DFT results

crystal & symmetry & functional & CIELAB lightness L* & CIELAB a* (+ red, − green) & b* coordinate in CIELAB colour space & chroma (C*$_{ab}$) \\
\hline
In$_3$AgMg$_2$ & No. 25 & DFT (r2SCAN) & 93 & -1 & 0.00 & 1 \\
AlMnSc$_2$ & No. 123 & DFT (r2SCAN) & 74 & -1 & 1 & 1 \\